At the DFT-HSE06 level, the complex formed by C substituting for O and Sr substituting for Hf (C_{O}–Sr_{Hf}) in monoclinic HfO2 (P21/c, monoclinic) (charge -1, spin 1/2, on the O site with 3 Hf at a mean 2.08 Å, about C1 symmetry, nucleus: Hf with 7 O at 2.04 to 2.23 Å, 3.11 Å from the atom with the most spin) (remark: the isotropic part lacks core polarization) shows a ¹⁷⁷Hf isotropic hyperfine parameter a_iso of 23.7 MHz and an axial part (A∥ − A_iso)/2 of the ¹⁷⁷Hf hyperfine tensor of 1.67 MHz.